First-principles data

PbTiO3 with the perovskite structure, (111) film at -2% biaxial strain, space group Cm, pseudocubic axes a ≤ b ≤ c, single domain at 0 K and fixed strain; LDA (remark: the same calculation in r2SCAN+rVV10 missed its lab check; functionals give different space groups; the cell is polar, so this may be a frozen ferroelectric's response; one mode may be slightly unstable); average total (electronic + ionic) dielectric constant: 183; static dielectric constant εs normal to the film plane: 49.4; static relative permittivity along the a axis: 192; b-axis static k value: 192; static permittivity εc: 164
GdScO3 with the perovskite structure, (111) film at 0% biaxial strain, space group P21/c, pseudocubic axes a ≤ b ≤ c, single domain at 0 K and fixed strain; PBEsol (remark: not checked against measurements; functionals give different space groups); average total (electronic + ionic) dielectric constant: 29.4; static dielectric constant εs normal to the film plane: 27.4; static relative permittivity along the a axis: 33.6; b-axis static k value: 27.4; static permittivity εc: 27.4
polar orthorhombic (Pca21) ZrO2 with Tb on 18.8% of the cation sites and compensating vacancies on 4.69% of the O sites, stress-free, one quasi-random Zr26Tb6O61 cell; PBEsol (remark: the polar phase is strongly distorted; a more distorted form of the stress-free polar phase is lower); average clamped static dielectric constant: 29.6; long-axis (a) static dielectric constant, strain-clamped: 24.4; clamped static relative permittivity along b: 28.3; εcc(0) at fixed strain, c being the polar axis: 36.0
aluminum-doped monoclinic ZrO2 (P21/c) with a dopant cation fraction of 12.5%, compensating oxygen vacancies at a site fraction of 3.12% and the dopants filling neighboring cation planes one by one along the polar phase's c direction, stress-free, Zr28Al4O62 cell; LDA; average clamped static dielectric constant: 18.6; lowest principal low-frequency permittivity at constant strain, electronic plus ionic: 16.0; middle eigenvalue of the static dielectric tensor at fixed strain: 18.4; maximum principal static dielectric constant, strain-clamped: 21.4
monoclinic (P21/c) Hf0.5Zr0.5O2 with Gd on 12.5% of the cation sites, Si on 6.25% of the cation sites and compensating vacancies on 3.12% of the O sites, stress-free, one quasi-random Hf13Zr13Gd4Si2O62 cell; HSE06; average clamped static dielectric constant: 17.6; lowest principal low-frequency permittivity at constant strain, electronic plus ionic: 15.9; middle eigenvalue of the static dielectric tensor at fixed strain: 17.9; maximum principal static dielectric constant, strain-clamped: 19.1
polar Pca2₁ phase of HfO2 with 6.25 cat.% Ba and 12.5 cat.% Ta, stress-free, one quasi-random Hf26Ta4Ba2O64 cell; r²SCAN+rVV10; average clamped static dielectric constant: 23.8; long-axis (a) static dielectric constant, strain-clamped: 21.5; clamped static relative permittivity along b: 26.0; εcc(0) at fixed strain, c being the polar axis: 23.9
t-phase HfO2 (space group P42/nmc) with 6.25 cation% Ca and 12.5 cation% Nb, stress-free, one quasi-random Hf26Nb4Ca2O64 cell; LDA (remark: the same calculation in r2SCAN+rVV10 missed its lab check; the tetragonal cell is distorted, and is tetragonal only on average; the cell is held, and may deform if free); average clamped static dielectric constant: 43.0; lowest principal low-frequency permittivity at constant strain, electronic plus ionic: 22.2; middle eigenvalue of the static dielectric tensor at fixed strain: 46.8; maximum principal static dielectric constant, strain-clamped: 59.9
Mg-doped, O-deficient tetragonal HfO2 (P42/nmc) with Mg on 6.25% of cation sites and compensating vacancies on 3.12% of O sites, clamped to the polar phase's (111) plane at -2% biaxial strain, in its own lowest orientation, one quasi-random Hf30Mg2O62 cell; r²SCAN (remark: the same calculation in r2SCAN+rVV10 missed its lab check; the tetragonal cell is distorted, and is tetragonal only on average); average clamped static dielectric constant: 35.4; static ε^S33 in the film frame, fourfold axis at ~55° to the film normal: 38.7; lowest principal low-frequency permittivity at constant strain, electronic plus ionic: 16.5; middle eigenvalue of the static dielectric tensor at fixed strain: 39.1; maximum principal static dielectric constant, strain-clamped: 50.6
rock-salt MgO with 2 Hf for Mg and 2 Mg vacancies in 16 formula units, lowest arrangement found, stress-free, space group C2/m, pseudocubic axes a ≤ b ≤ c, single domain at 0 K and fixed strain; r²SCAN+rVV10 with PBEsol's Born charges and ε∞ (remark: this method missed its lab check; r2SCAN+rVV10 misses the rise in permittivity seen in real (Be,Mg)O films); average total (electronic + ionic) dielectric constant: 12.2; static relative permittivity along the a axis: 10.2; b-axis static k value: 13.2; static permittivity εc: 13.2
rutile TiO2 supercell (16 formula units) with 1 In and 1 V substituting for Ti atoms, lowest arrangement found, stress-free, space group Cm, the ideal rutile cell's axes a ≤ b, single domain at 0 K and fixed strain; PBEsol (remark: the same calculation in r2SCAN+rVV10 missed its lab check; the cell is polar, so this may be a frozen ferroelectric's response; undoped rutile TiO2 comes out much too soft); average total (electronic + ionic) dielectric constant: 178; static relative permittivity along the a axis: 162; b-axis static k value: 162; static permittivity εc: 210
Sc- and Cl-doped o-Hf0.5Zr0.5O2 (Pca2₁), Sc on 6.25% of cation sites and Cl on 3.12% of anion sites, stress-free, one quasi-random Hf15Zr15Sc2O62Cl2 cell; PBEsol; average clamped static dielectric constant: 24.9; long-axis (a) static dielectric constant, strain-clamped: 22.0; clamped static relative permittivity along b: 26.6; εcc(0) at fixed strain, c being the polar axis: 26.1
t-phase HfO2 (space group P42/nmc) with 6.25 cation% Ca and 6.25 cation% W, stress-free, one quasi-random Hf28Ca2W2O64 cell; HSE06 (remark: the same calculation in r2SCAN+rVV10 missed its lab check; the tetragonal cell is distorted, and is tetragonal only on average; linear only in small fields; functionals disagree widely); average clamped static dielectric constant: 49.6; lowest principal low-frequency permittivity at constant strain, electronic plus ionic: 20.2; middle eigenvalue of the static dielectric tensor at fixed strain: 43.8; maximum principal static dielectric constant, strain-clamped: 85.0
tetragonal (P42/nmc) Hf0.5Zr0.5O2 with Sc on 6.25% of the cation sites and H on 3.12% of the anion sites, stress-free, one quasi-random Hf15Zr15Sc2O62H2 cell; r²SCAN (remark: the same calculation in r2SCAN+rVV10 missed its lab check); average clamped static dielectric constant: 62.7; lowest principal low-frequency permittivity at constant strain, electronic plus ionic: 18.2; middle eigenvalue of the static dielectric tensor at fixed strain: 76.2; maximum principal static dielectric constant, strain-clamped: 93.7
ZrO2 with the monoclinic P21/c structure and dual cation substitution by Ba (3.12%) and W (3.12%), stress-free, one quasi-random Zr30BaWO64 cell; r²SCAN; average clamped static dielectric constant: 21.9; lowest principal low-frequency permittivity at constant strain, electronic plus ionic: 17.7; middle eigenvalue of the static dielectric tensor at fixed strain: 23.1; maximum principal static dielectric constant, strain-clamped: 24.9
ZrO2:C in the monoclinic P21/c phase, C on 3.12% of the anion sublattice, compensating V_O on 3.12% of sites, stress-free, Zr32C2O60 cell; r²SCAN; average clamped static dielectric constant: 20.1; lowest principal low-frequency permittivity at constant strain, electronic plus ionic: 17.9; middle eigenvalue of the static dielectric tensor at fixed strain: 21.2; maximum principal static dielectric constant, strain-clamped: 21.3
K-doped, O-deficient tetragonal HfO2 (P42/nmc) with K on 6.25% of cation sites and compensating vacancies on 4.69% of O sites, stress-free, one quasi-random Hf30K2O61 cell; r²SCAN+rVV10 (remark: this method missed its lab check; the tetragonal cell is distorted, and is tetragonal only on average; the cell is held, and may deform if free); average clamped static dielectric constant: 34.7; lowest principal low-frequency permittivity at constant strain, electronic plus ionic: 22.2; middle eigenvalue of the static dielectric tensor at fixed strain: 26.0; maximum principal static dielectric constant, strain-clamped: 55.9